cleavage of the WCl–H bond in gas-phase WHCl by B2GP-PLYP-D3(BJ)//ωB97X-D3(BJ) (remark: not checked against measurements) → bond dissociation energy at 0 K 2.97 eV
interstitial H in loosely packed, low-density amorphous InGaZnO₄ (4.75 g/cm³), realization no. 3 of the 168-atom cell by DD-PBE0 + transition-state theory with r²SCAN prefactors (remark: a learned potential made the glass; the activation energy is too high, to judge by measurements) → activation energy of the defect's diffusivity (charge +1, 100 to 400 °C) 1.67 eV, log10 of the diffusivity's Arrhenius prefactor in cm²/s (charge +1, 100 to 400 °C) -1.6
bare Mo(110), reaction C4H7O* → C3H7* + CO* at a full inhibitor layer of butanoic acid (bound by nPrCOOH → C4H7O* + O* + ½ H2; 3.9 per nm²), 1.54 nm² cell by r²SCAN+rVV10 → Bader charge of the reacting Mo atom at the transition state 0.75 e
gas-phase dissociation YCl2(NEtMe) → YCl2 + NEtMe by PBE0-D3(BJ)//ωB97X-D3(BJ) (remark: not checked against measurements) → bond dissociation energy at 0 K 3.66 eV
gaseous NiCl2(NHMe2), name: dichloro(dimethylamine)nickel by r²SCAN-D4//ωB97X-D3(BJ) (remark: not checked against measurements; a ground state's spin is unsure) → adiabatic ionization energy (the cation is in loosely held pieces) 9.15 eV
non-crystalline In–Ga–Zn oxide with [In]:[Ga]:[Zn] = 2:1:2, Zn atom (with a share of the trapped electrons; neighbours O at 1.94, 1.99 and 2.03 Å; nearest metal In at 2.56 Å; 1.8 Å from the defect) at an O vacancy (charge 0; the missing O was bonded to 2 In and 2 Zn; nearest metals Zn at 1.8 Å, In at 1.9 Å, Zn at 2.2 Å, In at 2.5 Å and In at 2.9 Å) by HSE06 on r²SCAN geometries (remark: such values missed their lab check; a learned potential made the glass; it may ionize in a larger cell; the sign means little, as η is near 1) → quadrupole coupling C_Q of ⁶⁷Zn 20.2 MHz, field-gradient asymmetry η 0.92
gaseous Zn(vinyl)2, name: divinylzinc by CCSD(T)//ωB97X-D3(BJ) (remark: not checked against measurements) → vertical ionization energy 9.59 eV, adiabatic ionization energy 9.13 eV
wz-GaN with a cation-site Gd concentration of 8.33%, ε = -1% (biaxial), (0001) film, Ga₄₄Gd₄N₄₈ SQS supercell, collective wurtzite-to-wurtzite inversion via the layered-hexagonal geometry by r²SCAN+rVV10 (remark: not checked against measurements) → switching barrier 558.7 meV per formula unit, energy of the reversed state relative to the start, with the dopants left in place 0.5 meV per formula unit
breakup of the free PdO⁺ molecular ion into atomic palladium and O⁺ by ωB97M-V//ωB97X-D3(BJ) (remark: not checked against measurements) → dissociation energy at 0 K 7.04 eV
unsupported 8-cation-layer (011) slab cleaved from ferroelectric o-Hf₀.₅Zr₀.₅O₂ (Pca21), polarization along the c axis, alternating Hf/Zr layers, coverage of 4 H₂O per 37 Å² on each surface by one-shot HSE06 on r²SCAN+rVV10 orbitals and geometries (remark: not checked against measurements) → energy of the crystal that it was cut from relative to the bulk monoclinic (P21/c) phase 66.1 meV per cation
one Mn atom on free-standing monolayer h-BN with a single B vacancy, at 6% biaxial tension by rev-vdW-DF2 on r²SCAN+rVV10 geometries (remark: the same calculation in r2SCAN+rVV10 missed its lab check) → binding energy (at its deepest site, against the free atom, positive if bound) 8.81 eV, energy relative to the free atom (at the transition state for passing through) -8.79 eV
anatase (TiO₂), Hᵢ–V_Ti complex, charge -3, C1 symmetry, atom: the defect's H, with 1 O as neighbours by DFT (r2SCAN) → on-site force constant (stiffest axis, with all other atoms held) 37.1 eV/Å², on-site force constant (middle axis, with all other atoms held) 3.31 eV/Å², on-site force constant (softest axis, with all other atoms held) 1.37 eV/Å², harmonic zero-point energy with H less that with D 83 meV
non-crystalline In-Zn oxide of metal composition In:Zn = 2:1, In atom (bonded to 6 O; 3.43 Å from the defect) at an O vacancy holding one H (charge +1; as H on metal; the missing O was bonded to 3 In and 1 Zn; nearest metals Zn at 1.8 Å, In at 2.1 Å, In at 2.3 Å, In at 2.6 Å and In at 3.4 Å) by DFT (r2SCAN) (remark: such values missed their lab check, which had only other elements; a learned potential made the glass) → quadrupole coupling C_Q of ¹¹⁵In -100 MHz, field-gradient asymmetry η 0.85
bimolecular gas-phase addition step NH₃ + MoO₂Cl₂ → Mo(NH₂O)(OH)Cl₂ by r²SCAN-D4//ωB97X-D3(BJ) (remark: not checked against measurements) → activation enthalpy at 298 K (from separated reactants, triplet path) 310.8 kJ/mol
α-cristobalite SiO2(101) with 4.9 single silanols per nm², band of the symmetric C-H stretch of CH2 bonded to two C (one mode per cell) at the reacting site after the step O-H* + Si(nPr)(OMe)3 → O-Si(nPr)(OMe)2* + MeOH, 1.6 nm² cell by DFT (PBEsol) (remark: such values missed their lab check in r2SCAN+rVV10; the product may have lower forms) → harmonic wavenumber 2951 cm-1
isolated B⁰–Fe⁰ atom pair, state: lowest found, energy reference: free atoms by scalar-relativistic PBE0 (remark: not checked against measurements) → interaction energy (1.4 Å apart) -0.827 eV, interaction energy (1.5 Å apart) -1.702 eV